DFT results

- Ba2CuO2Br (R-3m): r²SCAN+rVV10 volumetric mass density 4.85 g cm⁻³, energy above the lowest-energy combination of other phases -6 meV per atom, energy of cohesion 4.90 eV per atom
- AlAsGeO₆ (P312, no. 149): NEVPT2 Cr³⁺ ⁴T2 band energy 1.85 eV, ⁴A2→⁴T1(F) transition energy of Cr³⁺ 2.83 eV
- GaN: the GaN(10−10) surface with 1 B and 2 O added, and 1 N removed, structure 04ff52: PBEsol energy relative to the initial configuration -4.56 eV
- Cs₂SnF₆ (cesium hexafluorostannate) (P-3m1, no. 164): r2SCAN cell volume per atom 19 Å3/atom